Simulation summary

| formula | space group | system | experiment | functional | remark | result |
|---|---|---|---|---|---|---|
| MoRu3 | P63/mmc | neutral Mo vacancy, 24-atom cell, Mo-rich | - | PBEsol | doubtful: it includes the strain energy of another functional's geometry | energy of formation 3.8 eV |
| In2SeS | P-6m2 | neutral Se vacancy, 32-atom cell | - | PBE+D3(BJ) | - | calculated width of the largest electronic gap close to E$_F$ 0.549 eV; calculated energy of the lowest unoccupied state relative to the highest occupied state 0.549 eV |
| Sc$_3$In$_2$GaN$_6$ (scandium indium gallium nitride) | No. 12 | - | - | PBE | - | energy of mixing ΔE$_{mix}$ (reference states: ScGaN$_2$ and ScInN$_2$, both in space group P4/mmm) 3.189 meV atom⁻¹; hole effective mass m$_h$* harmonically averaged over directions 0.617 m_0 |
| calcium hexaboride | No. 221 | (110) slab, 14.7 Å thin film | - | LDA | doubtful: it includes the strain energy of another functional's geometry | surface energy per unit area 3.2 J/m^2 |
| ordered Cd$_{0.4}$Zn$_{0.6}$S | No. 8 | V$_{\mathrm{S}}^{0}$ (site 5 of 5), pure-element reservoirs, 30-atom supercell | - | PBE | - | energy of formation 3.4 eV |
| Hf2CN | P-3m1 | neutral C vacancy, 36-atom cell | - | r2SCAN | - | average nearest-neighbor outward relaxation at the defect site 0.096 Å; maximum atomic displacement in the host lattice 0.142 Å |
| HfNbS$_4$ (hafnium niobium sulfide) | No. 164 | Sb$_{\mathrm{Nb}}$, 1/4 substitution | - | PBE | - | DOS within ~0.4 eV of E$_F$ 0.238 states/eV per atom |
| Zr$_2$TiN$_3$ (zirconium titanium nitride) | No. 71 | O$_{\mathrm{N}}$ (site 1 of 2), 16.7% O-doped | - | SCAN | - | DOS within ~0.4 eV of E$_F$ 0.386 states/eV per atom |
| ordered Ga$_{0.5}$Al$_{0.5}$As | No. 8 | - | - | r2SCAN | - | cell length a 6.948 Å; b 12.03 Å; c lattice constant 6.949 Å |
| CuPt-ordered InGaP2 | R3m | Zn substituting for Ga, 14.3% Zn | undoped InGaP2 (R3m): band gap = 1.8 eV (spontaneously ordered sample, approximate value) | PBE | - | calculated width of the largest electronic gap close to E$_F$ 0.698 eV; calculated energy of the lowest unoccupied state relative to the highest occupied state 0.000 eV |
| cuprite-structure silver oxide | - | V$_{\mathrm{O}}^{0}$, supercell of 48 atoms | - | LDA | - | average nearest-neighbor outward relaxation at the defect site -0.348 Å; maximum atomic displacement in the host lattice 0.348 Å |
| In$_2$GaAs$_3$ (indium gallium arsenide) | No. 119 | (100) slab, 8.4 Å thin film | - | optB88-vdW | doubtful: it includes the strain energy of another functional's geometry | surface energy per unit area 0.6 J/m^2 |
| rhombohedral aluminum carbide | No. 166 | V$_{\mathrm{C}}^{0}$ (5-fold site), 28-atom supercell, C-rich conditions | - | r2SCAN | doubtful: it includes the strain energy of another functional's geometry | energy of formation 3.6 eV |
| HfMoC (hafnium molybdenum carbide) | No. 156 | - | - | PBE | - | cell length a 3.134 Å; c lattice constant 5.005 Å |
| CoNi$_3$Si$_8$ (cobalt nickel silicide) | No. 221 | Ge$_{\mathrm{Si}}$, 1/16 substitution | - | PBE | - | cell length a 5.425 Å; ⟨d⟩ from the doped site to its 4 NNs 2.387 Å; ΔV/V (per-atom volumes) 1.163 % |
| Ru2GeSi | P21 | - | - | PET-OMat-S (machine-learned potential) | - | atomic volume 14 Å^3/atom |
| AlBN$_2$ | No. 160 | - | - | MACE-MPA-0 (machine-learned potential) | - | atomic volume 8 Å^3/atom |
| silicon carbide | No. 156 | (11-20) slab, 4.6 Å thin film | SiC (phase not stated): mean surface energy = 2.8 J/m² (ceramic) | PBE | - | surface energy per unit area 2.5 J/m^2 |
| ordered Zr$_{0.5}$Ti$_{0.5}$N | No. 166 | (10-10) slab, 3.6 Å thin film | - | LDA | - | average nearest-neighbor distance ⟨d$_{NN}$⟩ 2.032 Å; height difference between the highest and lowest nuclei in the film 2.426 Å; minimum distance between any two atoms 1.957 Å |
| zinc silicon nitride | No. 156 | V$_{\mathrm{Zn}}^{0}$, supercell of 36 atoms | - | PBE+D3 | doubtful | total spin magnetic moment of the cell 0.222 μ_B; max. atomic spin moment m$_s$ 0.082 μ_B |
| Mg$_2$ZnO$_3$ (magnesium zinc oxide) | No. 11 | - | - | vdW-DF | - | atomic volume 10 Å^3/atom |
| MgAl$_7$ intermetallic | No. 166 | - | - | PET-MAD-S 1.6 (machine-learned potential) | - | formation energy per atom 0.0 eV/atom |
| antimony oxysulfide | No. 129 | - | - | revPBE+D3(BJ) | doubtful: the k-points may have missed a band edge, or a crossing of bands | calculated E$_g$^dir 0.411 eV |
| GaTeCl | No. 58 | Te$_{\mathrm{i}}^{0}$, supercell of 24 atoms | - | PBE+D3(BJ) | - | maximum atomic displacement in the host lattice 2.038 Å |